DFT results

DFT-PBEsol gives the (112̄0) Sr₂PH surface (P3m1) (6.6 Å slab) a surface energy per unit area of 0.65 J/m^2.
PET-MAD-S 1.6 (machine-learned potential) gives the (0001) TaGeSi surface (P3₂12) (8.9 Å slab) a surface energy per unit area of 1.98 J/m^2.
DFT-PBE predicts that a (101̄0) slab of zirconium(III) nitride (ZrN) (P6₃/mmc) (5.5 Å slab) has a surface energy per unit area of 1.98 J/m^2.
DFT (LDA) gives the (110) rock-salt indium mononitride surface (11.5 Å slab) (remark: doubtful: it includes the strain energy of another functional's geometry) a surface energy per unit area of 1.84 J/m^2.
DFT-r2SCAN gives the (100) WGeSn surface (C2/m) (13.0 Å slab) (remark: doubtful: it includes the strain energy of another functional's geometry) a surface energy per unit area of 1.15 J/m^2.
SevenNet-0 (machine-learned potential) gives the (100) orthorhombic perovskite strontium hafnium oxide surface (Pnma) (11.6 Å slab) a surface energy per unit area of 1.19 J/m^2.
PET-OMat-S (machine-learned potential) predicts that the (100) Mg₂Cu₂SnSb surface (Pmn2₁) (8.7 Å slab) has a surface energy per unit area of 0.81 J/m^2.
DFT-PBE predicts that the (010) surface of monoclinic LiYO2 (P21/c) (9.1 Å film) (remark: doubtful: it includes the strain energy of another functional's geometry) has a surface energy per unit area of 1.35 J/m^2.
DFT-PBEsol predicts that the (101̄0) Ta₂TiC₃ surface (P3̄m1) (10.8 Å slab) has a surface energy per unit area of 4.14 J/m^2.
revPBE+D3(BJ) gives the (111) surface of LuIn3 (Pm-3m) (7.8 Å film) (remark: doubtful: it includes the strain energy of another functional's geometry) a surface energy per unit area of 1.17 J/m^2.
DFT-PBEsol predicts that the (110) surface of HfTiRuCu (P4mm) (6.6 Å film) has a surface energy per unit area of 2.03 J/m^2.
DFT-PBEsol predicts that the (100) PdNi₄ surface (C2/m) (10.8 Å slab) has a surface energy per unit area of 2.28 J/m^2.
DFT (LDA) predicts that the (11-20) surface of Cd2STe (P3m1) (4.3 Å film) has a surface energy per unit area of 0.30 J/m^2.
DFT-r2SCAN gives the (100) SrZrAg₂Ga₂ surface (Imm2) (4.3 Å slab) (remark: doubtful: it includes the strain energy of another functional's geometry) a surface energy per unit area of 0.97 J/m^2.
revTPSS predicts that the (010) surface of GeSi2N4 (P21/m) (7.4 Å film) (remark: doubtful: it includes the strain energy of another functional's geometry) has a surface energy per unit area of 2.51 J/m^2.
DFT-PBEsol predicts that the (001) surface of Au2Cu3 (C2/m) (5.6 Å film) has a surface energy per unit area of 1.41 J/m^2. As measured, Cu0.6Au0.4 (alloy) has a mean surface energy of 0.93 J/m² (1123 K).
DFT-PBE predicts that the (112̄0) Ga₂Al₂Sb₃As surface (R3m) (10.8 Å slab) has a surface energy per unit area of 0.47 J/m^2.
revPBE+D3(BJ) predicts that the (110) AgSe surface (F4̄3m) (19.0 Å slab) (remark: doubtful: it includes the strain energy of another functional's geometry) has a surface energy per unit area of 0.58 J/m^2.
PET-OMAD-S (machine-learned potential) predicts that the (010) TaVO₅ surface (P2₁/m) (5.6 Å slab) (remark: doubtful: the cells may differ in a second way, such as a distortion that only some of them made, so their differences needn't come from the stated change) has a surface energy per unit area of 0.56 J/m^2.
revPBE gives the (112̄0) BaCaGa₄P₄ surface (P3̄m1) (3.9 Å slab) (remark: doubtful: it includes the strain energy of another functional's geometry) a surface energy per unit area of 0.47 J/m^2.
DFT (LDA) gives the (001) CrB-type nickel monoboride surface (10.4 Å slab) a surface energy per unit area of 3.07 J/m^2.
PET-OMat-S (machine-learned potential) predicts that the (110) surface of MoB4 (Immm) (7.6 Å film) has a surface energy per unit area of 1.86 J/m^2.
DFT-PBEsol gives the (001) surface of Ni2PdSb4 (C2/m) (5.3 Å film) a surface energy per unit area of 0.39 J/m^2.
DFT (LDA) predicts that the (101̄0) δ′-niobium(III) nitride surface (5.2 Å slab) (remark: doubtful: it includes the strain energy of another functional's geometry) has a surface energy per unit area of 2.78 J/m^2.